Ba4Se2IBr (P2/m, monoclinic), tellurium at the selenium position (site 2 of 2), 1 out of 8
functional: HSE06 hybrid DFT
near-Fermi-level density of states (DOS, window half-width ≈ 0.4 eV): 0.421 states/eV per atom

Sr2Ag3Zn4Sn (P-4m2), neutral Sr vacancy, 30-atom cell
functional: BEEF-vdW
near-Fermi-level density of states (DOS, window half-width ≈ 0.4 eV): 0.420 states/eV per atom

Cr2B (I4/mcm)
functional: optB88-vdW
near-Fermi-level density of states (DOS, window half-width ≈ 0.4 eV): 0.846 states/eV per atom

A15 V3Ni, cadmium at the nickel position, 1 out of 8
functional: r2SCAN-L
near-Fermi-level density of states (DOS, window half-width ≈ 0.4 eV): 1.349 states/eV per atom